Simulation summary

r²SCAN+rVV10 gives bis(cyclopentadienyl)dimethylhafnium adsorbed on a full inhibitor layer of (dimethylamino)trimethylsilane (bound by SiMe3(NMe2) + H* → SiC3H9* + C2H7N; 2.8 per nm²) on amorphous SiO2 with 4.1×10¹⁴ OH/cm² (1.45 nm² cell) (remark: not checked against measurements; one patch of a glass that a learned potential made; the slab has a lower form) a molecular adsorption energy (negative if bound) of -0.58 eV.